- K2NaAlP2 (space group Ibam): GGA-PBE volume 25.8 Å^3/atom
- monoclinic Sn2Cd2LiCs3 (space group C2/m): r²SCAN volume 42.2 Å^3/atom
- CsAs2F7 (space group C2/m): r²SCAN theoretical density 3.76 g/cc, E_compound − E_competing phases 20 meV/atom, cohesive energy 3.71 eV atom⁻¹
- YCuOSe (space group P4/mmm): r²SCAN+rVV10 volume 16.5 Å^3/atom
- tetragonal NiSrSi3 (space group I4mm): GGA-PBE theoretical density 4.43 g/cc, E_compound − E_competing phases -33 meV/atom, cohesive energy 4.46 eV atom⁻¹, Fermi-level density of states 0.33 per eV per atom
- cubic ZnHgCs2F6 (space group Fm-3m): r²SCAN net magnetization 0.00 μ_B/atom
- Mg2Al2Si2O9 (space group P-3c1): r²SCAN volume 8.5 Å^3/atom
- Zr3Ti2PtSn3 (space group P63/mcm): r²SCAN maximum magnetic moment on an individual atom 0.76 μ_B, volume magnetization μ_0M 0.13 T, abs(P(E_F)) 11 %, energy change from FM to the most stable non-FM ordering 4.7 meV per magnetic atom
- CaCdHf2O6 (space group Pmn21): r²SCANh volume 12.5 Å^3/atom
- orthorhombic ReCa2GeC (space group Pnma): GGA-PBE formation enthalpy 0.03 eV atom⁻¹
- monoclinic LaCCl (space group C2/m): r²SCAN+rVV10 net magnetization 0.00 μ_B/atom
- Mn5Se2S3 (space group R3m): HSE net magnetization 0.00 μ_B/atom